Computed values

Within r2SCAN+rVV10, monoclinic Ba₂GeTe₂S₂ in P2₁/m (temp. 600 K) is found to have a frequency below which phonons contribute 50% of κL in 100 nm grains of 32 cm⁻¹ and a frequency below which phonons contribute 90% of κL in 100 nm grains of 79 cm⁻¹.